Simulation summary

At the LAK on r2SCAN geometries level, an O atom (bonded to 2 Ga and 1 Zn; 3.40 Å from the defect) at interstitial H (charge -1; as a hydroxyl; nearest metals In at 2.5 Å, In at 2.7 Å, Ga at 2.9 Å, In at 3.0 Å and Ga at 3.0 Å) in low-density a-InGaZnO4 (ρ = 5.53 g/cm³) (remark: such values missed their lab check; a learned potential made the glass; it may ionize in a larger cell; metals trap two of the electrons, and in HSE06 such forms are almost never as stable as charge +1) shows a ¹⁷O NMR quadrupolar coupling parameter C_Q of 4.69 MHz.